Computed values

We ran r²SCAN on an O atom (bonded to 2 In, 1 Ga and 1 Zn; 3.76 Å from the defect) at interstitial H (charge -1; as a hydroxyl; nearest metals Zn at 2.4 Å, In at 2.7 Å, In at 2.8 Å, Ga at 2.8 Å and Ga at 3.0 Å) in In-Ga-Zn oxide (amorphous, 1:3:2 metal atomic ratio) (remark: such values missed their lab check; a learned potential made the glass; it may ionize in a larger cell; metals trap two of the electrons, and in HSE06 such forms are almost never as stable as charge +1; the sign means little, as η is near 1) and found that its C_Q(¹⁷O) is -2.90 MHz and its ηQ is 0.90.
We ran TASK on r²SCAN+rVV10 geometries on S-site-doped 2H-WS₂ (P63/mmc) with an atomic ratio Cl/(S + Cl) of 2.08% (7.7×10²⁰ cm⁻³) (bulk layered crystal, periodic array of neutral dopants, at the undoped r2SCAN+rVV10 lattice, no spin-orbit coupling) (remark: not checked against measurements; its carriers are neither clearly free nor bound; the conduction band edge is ill-defined) and found that its shift on doping of the fourth-lowest level into which the conduction band edge splits (majority spin) is -0.009 eV, its spectral weight of the fourth-lowest level into which the conduction band edge splits (majority spin) is 21 %, its shift on doping of the fifth-lowest level into which the conduction band edge splits (majority spin) is 0.032 eV and its spectral weight of the fifth-lowest level into which the conduction band edge splits (majority spin) is 13 %.
When an adlayer of atomic Br on Si-terminated TaSi2(10-12) (1.53 nm² cell) is calculated with rev-vdW-DF2, the work function at a coverage of 0.7 per nm² is 4.83 eV, the mean Bader partial charge summed over each adsorbate, at 0.7 adsorbates per square nanometer is -0.57 e, the work function at a coverage of 2.6 per nm² is 4.58 eV, the mean Bader partial charge summed over each adsorbate, at 2.6 adsorbates per square nanometer is -0.57 e, the work function at a coverage of 3.9 per nm² is 4.47 eV and the mean Bader partial charge summed over each adsorbate, at 3.9 adsorbates per square nanometer is -0.57 e.
We ran HSE06 (relaxed in HSE06) on interstitial H in non-crystalline In-Zn oxide of metal ratio In:Zn = 5:1 (174-atom sample no. 7) (remark: a learned potential made the glass; not checked against measurements; the RPA puts such levels lower in energy) and found that its +1/-1 charge-state transition level measured downward from the CBM (each charge at its preferred site, non-hydride configurations excluded at -1) is -1.25 eV and its energy separation EC − ET for the +1/-1 transition between the lowest-energy sites of the two charge states is -1.06 eV.
We ran PBE0-D3(BJ)/SMD//B3LYP-D4 on the hydrolytic cleavage of the Si-O bond in aqueous Si(CH₃)₃-OSiH₃ (a cluster representing a low-k OSG dielectric) (3 further explicit waters, in pure water, direct path with no adduct) (remark: this method missed its lab check) and found that its free energy of the pre-reaction complex with respect to the isolated reactants at 25 °C is 20.0 kJ mol⁻¹, its ΔGTS vs. isolated reactants (Si–O formation + Si–O scission + 4 H transfers, T = 25 °C) is 147.3 kJ mol⁻¹ and its G(product complex) − G(separated reactants) at 25 °C is 26.8 kJ mol⁻¹.
We ran HSE06 on r²SCAN+rVV10 geometries on HfO₂ (Pbcn, SG 60) with titanium at 12.5% of cation sites (stress-free, one quasi-random Hf28Ti4O64 cell) (remark: not checked against measurements) and found that its ΔE relative to the polar Pca2_1 phase is -45.3 meV per formula unit.
When D03 Cu₃Al ((001) top surface, current in that plane and perpendicular to [110], single crystal with fully diffuse surfaces) is calculated with r²SCAN + a Boltzmann size-effect model (remark: not checked against measurements; its bulk resistivity comes from a calculation that missed its lab check; the phonons aren't converged; the lattice has imaginary phonons at 295 K in one or more functionals), the resistivity at 295 K for a film thickness of 5 nm is 10.8 micro-ohm cm, the resistivity at 295 K for a film thickness of 10 nm is 7.73 micro-ohm cm and the resistivity at 295 K for a film thickness of 20 nm is 6.02 micro-ohm cm.
We ran r²SCAN on Ge (Fd-3m) with B on 0.781% of the Ge sites (3.4×10²⁰ cm⁻³) (periodic array of neutral dopants, at the undoped r2SCAN lattice, no spin-orbit coupling, conduction band edge taken at L) (remark: not checked against measurements) and found that its Γ-valley offset from the conduction band edge in the undoped material is -0.062 eV, its doping shift ΔEΓ − ΔEc of the CB valley at Γ relative to the band edge is -0.002 eV, its position of the conduction band's Δ minimum (k = 0.81 ΓX) with respect to Ec before doping is 0.346 eV and its Δ(E_valley − Ec), doped minus undoped, for the CB valley at 0.81 of Γ→X is 0.007 eV.
We ran ωB97M-V//ωB97X-D3(BJ) on the gas-phase dissociation SiH2(NsBu2)⁺ → SiH(NsBu2) + H⁺ (remark: not checked against measurements) and found that its energy change on dissociation at 0 K is 9.64 eV.
When the reaction Mo(CO)5* + H2 → Mo(CO)5(H2) (which leaves the surface) on amorphous Si3N4 with 4.3 NH2 and 4.3 NH per nm², carrying the product of Mo(CO)6 → Mo(CO)5* + CO (1.16 nm² cell) is calculated with r²SCAN+rVV10 (remark: one patch of a glass that a learned potential made; the slab has a lower form), the Bader net atomic charge of the reacting N at the saddle point is -1.54 e and the Bader net atomic charge of the reacting Mo at the saddle point is 1.43 e.
We ran PBEsol on HSE06 geometries on the boron-vacancy pair (B_Ge–V_Si) in zinc-blende Si₀.₅Ge₀.₅ (an ordered alloy, charge -1, spin 1, about C3v symmetry, nucleus: Si with 4 Ge at 2.40 to 2.42 Å, 2.42 Å from the atom with the most spin, mean of 6 alike) (remark: the ground state is unsure; the isotropic part lacks core polarization) and found that its ²⁹Si isotropic hyperfine coupling constant is -13.1 MHz and its silicon-29 dipolar hyperfine coupling constant (A∥ − A_iso)/2 is -2.84 MHz.
When an ordered monolayer of the phosphonic acid C6H7O3P (R-PO(OH)2 → RPO3* + H2, R = phenyl) on pristine Co(0001) (3.17 molecules per nm², 1 per cell) is calculated with rev-vdW-DF2 (remark: not checked against measurements), the reaction energy per molecule relative to the uncoated surface and gas-phase molecules (negative = favorable) is -1.53 eV, the monolayer formation energy per unit area from the uncoated surface and the gas (negative if favourable) is -4.8 eV/nm² and the WF of the uncoated surface is 5.23 eV.
When the reaction CN* → C* + N* on Hf/N-terminated HfN(100) is calculated with harmonic transition-state theory on r²SCAN+rVV10//rev-vdW-DF2 (remark: the same calculation in rev-vdW-DF2 missed its lab check on barriers; the program warned about an electronic state; a much lower path may exist), the log10 of the forward rate constant in s⁻¹ at 200 °C is -23.3, the log10 of the forward rate constant in s⁻¹ at 300 °C is -17.1, the log10 of the forward rate constant in s⁻¹ at 400 °C is -12.8 and the log10 of the reverse rate constant in s⁻¹ at 300 °C, per site at unit coverages is 2.6.
When interstitial O at the coincidence interface of Al3Sc(111) with two sheets of graphene (one solute atom per 0.87 nm², matched at 3:16 surface cells, rotated by 30°, graphene strained by 1.8% and 1.8%) is calculated with r²SCAN+rVV10 (remark: not checked against measurements; an idealized interface, with no sites tried inside the graphene), the E_seg at the most stable site, relative to a bulk Al₃Sc interstitial site (negative = bound) is -1.64 eV.
We ran transition-state theory on rev-vdW-DF2//r²SCAN+rVV10 on the reaction O-[C3H9Si]* + MoCl5 → O-MoCl4* + [C3H9Si]Cl at a full inhibitor layer of (dimethylamino)trimethylsilane (bound by SiMe3(NMe2) + H* → SiC3H9* + C2H7N; 3.0 per nm²), less one molecule per cell, on hydroxylated m-ZrO₂(1̄11) with 4.5 bridging OH/nm² (1.33 nm² cell, gas at 10 Pa) (remark: not checked against measurements; an unconfirmed saddle; other bonds change too; with estimated vibrations) and found that its base-10 logarithm of the per-site net rate in s⁻¹ at 250 °C, assuming no competing reactions is 1.6, its base-10 logarithm of the per-site net rate in s⁻¹ at 400 °C, assuming no competing reactions is 2.1 and its base-10 logarithm of the per-site net rate in s⁻¹ at 550 °C, assuming no competing reactions is 1.6.
When H_i defect in amorphous In-Ga-Zn oxide, cation ratio In:Ga:Zn = 1:1:2 (162-atom sample no. 4) is calculated with HISS + transition-state theory with r²SCAN prefactors (remark: a learned potential made the glass; the activation energy is too high, to judge by measurements), the Ea from an Arrhenius fit of the defect diffusivity over 100–400 °C, charge state +1 is 1.56 eV and the common logarithm of the pre-exponential diffusion constant D₀ in cm² s⁻¹, charge state +1, 100 to 400 °C is -1.4.
We ran LDA on tetragonal (P42/nmc) Hf₀.₅Zr₀.₅O₂:La with La at a cation-site fraction of 6.25% and compensating V_O at an O-site fraction of 1.56% (clamped to the polar phase's (111) plane at +1% biaxial strain, in its own lowest orientation, one quasi-random Hf15Zr15La2O63 cell) (remark: the same calculation in r2SCAN+rVV10 missed its lab check; the tetragonal cell is distorted, and is tetragonal only on average) and found that its energy relative to the polar o-phase (Pca2_1) film is 5.1 meV per formula unit.
We ran HSE06-D3(BJ)//r²SCAN+rVV10 on the reaction O-H* + Ru(EtCp)2 → O-Ru(EtCp)* + EtCpH (Ru(EtCp)2 = bis(ethylcyclopentadienyl)ruthenium) at a full inhibitor layer of (dimethylamino)trimethylsilane (bound by SiMe3(NMe2) + H* → SiC3H9* + C2H7N; 3.9 per nm²), less one molecule per cell, on amorphous Ta₂O₅ surface bearing 4.7 OH groups per nm² (1.27 nm² cell) (remark: not checked against measurements; crowded by its periodic images; one patch of a glass that a learned potential made; the slab has a lower form) and found that its energy barrier with respect to the adsorbed state is 2.84 eV.
When N_O in amorphous In-Ga-Zn-O (In:Ga:Zn = 2:1:3) (charge +1, as N bonded to an O, with O bonded to Zn at 2.03 Å, Zn at 2.05 Å, In at 2.28 Å, and N bonded to Zn at 2.10 Å, In at 2.14 Å, In at 2.21 Å) is calculated with r²SCAN (remark: a learned potential made the glass), the bond length d(O-N) is 1.582 Å, the largest harmonic vibrational wavenumber with only the defect atoms free to move is 704 cm⁻¹, the atoms-in-molecules (AIM) charge on that oxygen atom is -0.93 e and the atoms-in-molecules (AIM) charge on that nitrogen atom is -0.89 e.
When the elementary step CH₂CHCHC* + * → CHCHCHC* + H* on Mo(110) is calculated with rev-vdW-DF2 (remark: not checked against measurements), the energy of reaction with all species adsorbed separately is -0.64 eV.
When silicon incorporated on the aluminum sublattice (Si_Al) in sapphire (Al₂O₃) (charge 0, spin 1/2, about C3 symmetry, nucleus: Al with 6 O at 1.80 to 1.98 Å, 3.7 Å from the atom with the most spin, mean of 3 alike) is calculated with HSE (remark: this charge is never the stable one; the isotropic part lacks core polarization), the ²⁷Al isotropic hyperfine coupling constant is 11.7 MHz and the axial part b of the aluminum-27 hyperfine interaction (A∥ = A_iso + 2b) is 0.88 MHz.
We ran ωB97X-D3(BJ) on gaseous CFCl3 (name: trichlorofluoromethane) and found that its net Hirshfeld charge on the C atom is 0.10 e, its net Hirshfeld charge on the F atom is -0.07 e and its Hirshfeld charge q(Cl) per atom is -0.01 e.
When the process XeF₃(g) + e⁻ → XeF₂(g) + F⁺(g) + 2e⁻ is calculated with CCSD(T)//ωB97X-D3(BJ) (remark: not checked against measurements), the 0 K thermochemical threshold energy is 17.35 eV.
We ran ωB97M-V//PBE0-D3(BJ) on the gas-phase reaction ZnCl2(C2H4) → ZnCl2 + C2H4 (remark: not checked against measurements; a ligand is only loosely held) and found that its ΔH_diss(298 K) of the bond is 30.2 kJ mol⁻¹, its ΔGr at 298 K and 1 bar is -3 kJ mol⁻¹, its ΔGr at 500 K and 1 bar is -27 kJ mol⁻¹ and its ΔGr at 700 K and 1 bar is -51 kJ mol⁻¹.